Calculated properties

crystal & space group & functional & remark & energy relative to bcc [meV per atom] \\
\hline
hcp niobium & - & ADP (force field) & doubtful: it relaxed to a cell whose proportions differ from the given one's by over 8% & 183.6 \\
Rb & I4/mmm & LDA (VWN) & doubtful: it includes the strain energy of another functional's geometry & 0.060 \\